CuI + Al(C2H5)3 → Cu(C2H5) + Al(C2H5)2I (gas-phase ligand exchange) by ωB97X-D3(BJ) => length of the new copper–carbon bond in the first reaction product 1.92 Å, Cu–C Mayer bond order in the first product (new bond) 1.09, charge on Cu in the first product from Hirshfeld population analysis 0.26 e, d(Al–I) of the new bond in the second product 2.47 Å, Al-I Mayer BO (bond formed, product 2) 1.15, Al Hirshfeld charge (product 2) 0.51 e